NiRu3Mo2 (P-6m2), +4.5% shear deformation between [11-20] and [1-100]
functional: r2SCAN
average DOS within approximately ±0.2 eV of the Fermi level: 0.989 states/eV per atom
spin polarization near EF: -14.83 %
largest local spin magnetic moment μ_spin: 0.636 μB

Mo2TiTa (Cmmm)
functional: optB86b-vdW
average DOS within approximately ±0.2 eV of the Fermi level: 1.117 states/eV per atom
average vF: 4.031 10⁵ m/s